First-principles data

rutile tin dioxide, silver atom occupying a tin lattice site, charge -1, spin 1, about D2h symmetry, nucleus: Sn with 6 O at 2.02 to 2.08 Å, 3.71 Å from the atom with the most spin, mean of 4 alike by r2SCAN on HSE06 geometries -> local spin population from Voronoi analysis 0.001 electrons
bare ZnO(10-10) in the wurtzite structure, band of the antisymmetric Zn-O stretch of O bonded to Mo and three Zn (mixed with the antisymmetric Mo-O stretch of O bonded to Mo and three Zn; the higher in wavenumber of 2 such; one mode per cell) at the reacting site after the step MoO2Cl2 → MoO2Cl* + Cl*, cell area 1.3 nm² by r2SCAN+rVV10 (remark: such values missed their lab check in r2SCAN+rVV10; the product may have lower forms; less sure, as it couples to atoms that were held) -> vibrational frequency in the harmonic approximation 486 1/cm
1T-HfSe2 monolayer, free-standing, with adjacent upper-face and lower-face Se vacancies at minimum separation and one Sc atom by rev-vdW-DF2 on r2SCAN+rVV10 geometries (remark: not checked against measurements; may not be converged; the empty opening is metastable) -> energy barrier for passing through the monolayer from the landing site 1.07 eV
monoclinic hafnium oxide, indium–silicon complex (In_Hf–Si_Hf), charge 0, spin 1/2, about C1 symmetry, nucleus: Hf with 7 O at 2.02 to 2.33 Å, 3.54 Å from the atom with the most spin by r2SCAN on HSE06 geometries (remark: a lower, rearranged state exists; the isotropic part lacks core polarization) -> A_iso(¹⁷⁷Hf) -11.0 MHz, ¹⁷⁷Hf dipolar HFC A_dip (A∥ = A_iso + 2A_dip) 0.65 MHz
cadmium telluride (CdTe), interstitial phosphorus by r2SCAN+rVV10 with HSE06 band edges (remark: a lower state may be missing) -> lower limit of the stable charge states -1 e
aluminum nitride (AlN), gallium–zinc complex (Ga_Al–Zn_Al), charge +1, spin 1, about Cs symmetry, nucleus: N with 2 Al at 1.90 Å, 1 Ga at 1.98 Å and 1 Zn at 2.11 Å, 3.25 Å from the atom with the most spin by HSE06 -> integrated p spin density inside the atomic PAW sphere 0.379 electrons
amorphous indium-zinc oxide (1:3 In:Zn), In atom (bonded to 5 O; 3.14 Å from the defect) at an O vacancy (charge +2; the missing O was bonded to 1 In and 3 Zn; nearest metals Zn at 2.3 Å, Zn at 2.3 Å, Zn at 2.5 Å, In at 2.5 Å and Zn at 3.1 Å) by LAK on r2SCAN geometries (remark: such values missed their lab check, which had only other elements; a learned potential made the glass; includes a lasting rearrangement of the glass) -> ¹¹⁵In C_Q 207 MHz
gas-phase dissociative ionization e⁻ + Fe(chd)(CO)3 → Fe(CO)3⁺ + chd + 2 e⁻, chd: 1,3-cyclohexadiene by PBE0-D3(BJ)//ωB97X-D3(BJ) (remark: not checked against measurements) -> minimum energy thermochemically required for the reaction at 0 K 9.38 eV